Simulation summary

| Compound | System | Theory | Centre-to-ligand Fe–O distance [Å] | O–Fe–O interatomic angle [degrees] |
|---|---|---|---|---|
| gaseous Fe(acac)⁺ | quintet, cation of: (acetylacetonato)iron | ωB97X-D3(BJ) | 1.854 | 100 |